At the HSE06@PBE level, BaLiB3S6 (#9) shows a calculated smallest valence-to-conduction band gap at the same k-point of 4.023 eV.
At the hybrid DFT (HSE06) level, an isolated sheet of cadmium bromide (CdBr2) (in-plane εxx = εyy = +0.75%) shows a calculated smallest valence-to-conduction band gap at the same k-point of 4.191 eV.
When Sc2O3 (cubic, Ia-3) is measured, the band gap is 6.0 eV. According to hybrid DFT (HSE06), A-type scandium oxide has a calculated smallest valence-to-conduction band gap at the same k-point of 5.670 eV.
According to hybrid DFT (HSE06), InAuAsCl (#160) has a calculated smallest valence-to-conduction band gap at the same k-point of 0.921 eV.
According to HSEsol, Sc2GaBN4 (#6) has a calculated smallest valence-to-conduction band gap at the same k-point of 3.028 eV.
According to PBE0, AlSc2Cu3O6 (#12) (fixed Cu3In2AlO6 cell) has a calculated smallest valence-to-conduction band gap at the same k-point of 4.277 eV.
According to DFT (r2SCAN), tristrontium tungstate (Sr3WO6) (#148) has a calculated smallest valence-to-conduction band gap at the same k-point of 3.651 eV.
At the HSE06@PBE level, lead metasilicate (PbSiO3) (#221) shows a calculated smallest valence-to-conduction band gap at the same k-point of 4.275 eV.